Computed values

Crystal  Functional  log10 of the rate constant of the forward reaction in s⁻¹ at 200 °C  log10 of the rate constant of the forward reaction in s⁻¹ at 300 °C  log10 of the rate constant of the forward reaction in s⁻¹ at 400 °C  log10 of the reverse reaction rate per site in s⁻¹ at unit coverages and 300 °C
breakdown of CCO already adsorbed on tungsten (110) into CO* and adsorbed C  harmonic transition-state theory on RPBE//rev-vdW-DF2  7.2  8.3  9.2  5.9